Computed values

1. CoAuIn2Al2 (space group R-3m), (11-20) surface, 8.4 Å film: PBE work function 4.24 eV
2. YSc4N5 (space group C2/m), (100) slab, film thickness 4.6 Å: PBE work function 3.78 eV
3. FeCoB2 (space group Amm2), (010) slab, film thickness 8.6 Å: PBE work function 4.75 eV
4. GeSSe (space group P3m1), free-standing 2D crystal, 4-layer-thick film: PBE+D3(BJ) (remark: doubtful) work function 5.97 eV
5. rocksalt indium mononitride, (001) slab, film thickness 4.7 Å: LDA (remark: doubtful) work function 4.56 eV
6. rocksalt yttrium monoantimonide, (001) slab, film thickness 9.2 Å: PBEsol work function 3.96 eV
7. titanium disilicide (TiSi2), film with its surfaces parallel to the (001) planes, thickness ≈ 11 Å, V substituted for the outermost Ti: LDA work function 4.32 eV
8. vanadium(IV) oxide (VO2), film with its surfaces parallel to the (100) planes, thickness ≈ 9 Å, S substituted for the outermost O: r2SCAN work function 6.23 eV
9. Fe2CoNi (space group P4/mmm), (110) slab, film thickness 8.1 Å: LDA (remark: doubtful: the cells may differ in a second way, such as a distortion that only some of them made, so their differences needn't come from the stated change) work function 5.15 eV
10. lautite (CuAsS), (010) slab, film thickness 3.8 Å: PBE work function 4.99 eV
11. Co2HfSi2 (space group I4/mmm), (100) surface, 3.7 Å film: PBE work function 4.69 eV
12. NaCl-type cadmium(II) selenide, (110) slab, film thickness 8.0 Å: PBEsol work function 5.02 eV